Computed values

[RPBE on r2SCAN geometries] NiAl (space group No. 221), Zr in solid solution, rich limits set by the pure elements or spontaneous vacancies, ignoring other compounds (remark: the same calculation in r2SCAN missed its lab check; this route is in doubt): equilibrium activation energy Q for diffusion via Ni vacancies in the Ni-rich limit, measured from its lowest-energy site = 6.10 eV, Ni-rich equilibrium activation enthalpy of diffusion via V_Al, with its most stable site as the zero of energy = 2.24 eV, Al-rich equilibrium activation enthalpy of diffusion via V_Ni, with its most stable site as the zero of energy = 2.98 eV, equilibrium activation energy Q for diffusion via Al vacancies in the Al-rich limit, measured from its lowest-energy site = 3.28 eV